Crystal & Case & Method & Remark & Energy barrier for permeation from the gas phase to the highest saddle point on the most favourable path through the glass [eV] & Overall diffusion barrier along the optimal minimum-energy path (MEP) through the glass, referenced to the lowest-energy site [eV] & Change in the permeation barrier due to zero-point motion [eV] \\
\hline
SiO2 (amorphous, low density) & one CO molecule, at the bottleneck of one simulation cell, in a ring of 10 Si and 10 O, centered 2.86 Å from the nearest atom of the unperturbed glass, shortest O–O contact 2.92 Å & r2SCAN+rVV10 & not checked against measurements; the glass is a bond-switching model & -0.17 & 0.12 & 0.02 \\